At the HSE level, Cd_Al (site 3 of 3) in Sc₆InAl₅ (C2/m, no. 12) (1 in 10) shows a DOS within ~0.4 eV of EF of 0.358 states/eV per atom.
At the r²SCAN+rVV10 level, P_Ti in CaTi₂O₄ (Cmcm, no. 63) (25% P) shows a DOS within ~0.4 eV of EF of 0.245 states/eV per atom.
At the PET-OMAD-S (machine-learned potential) level, Ta₂Re₄W (C2/m, no. 12) shows a ΔEf of -0.08 eV per atom.
At the GGA-PBEsol level, NiCu2Al (R3m) shows a θD^el of 411.2 K.
According to HSE03, La₃Ni₂N₃SbP (Cmcm, no. 63) has a calculated bandgap energy of 0.00 eV.
At the r²SCAN+rVV10 level, Cr₂Cu₂SbS₆ (C2/m, no. 12) (remark: doubtful: the gap is so narrow that the bands may be inverted) shows a mh* (harmonic average over directions) of 0.849 m₀.
According to vdW-DF3-opt2, a (100)-oriented surface of PdIn₂ (Fddd, no. 70) (8.2 Å film) (remark: doubtful: it includes the strain energy of another functional's geometry) has a surface energy σ of 0.88 J m⁻².
At the r²SCAN level, Ca₃Zn (Pnma, no. 62) shows a calculated bandgap energy of 0.00 eV.
At the DFT-LDA level, As_Te (site 2 of 2) in CsKNa₂Te₂ (P4mm, no. 99) (1 in 8) shows a total spin moment per cell of 1 Bohr magnetons and a highest spin magnetic moment among all atomic sites of 0.254 Bohr magnetons.
According to HSE, Ba2AuS2Cl (C2/m) (remark: doubtful: the cells may differ in a second way, such as a distortion that only some of them made, so their differences needn't come from the stated change) has a calculated bandgap energy of 3.41 eV.
At the HSE level, Se_S (site 2 of 4) in Y₅S₇ (C2/m, no. 12) (1 in 21) shows a ΔE_sub of 0.48 eV.
According to r²SCAN, a (112̄0)-oriented surface of ordered Al₀.₅Ga₀.₅N (P3m1, no. 156) (7.9 Å film) has a surface energy σ of 2.23 J m⁻².
According to HSE, Mo₃C₂Si (P6₃/mmc, no. 194) has a DOS within ~0.4 eV of EF of 0.522 states/eV per atom.
According to r²SCAN, Sc2InN3 (C2/c) has a min. internuclear distance of 2.214 angstrom.
According to HSE, MoAl₁₂ (Im3̄, no. 204) (remark: doubtful) has a DOS within ~0.4 eV of EF of 0.250 states/eV per atom.
According to HSE, BaSrIn2I6 (R3) has a calculated bandgap energy of 3.50 eV.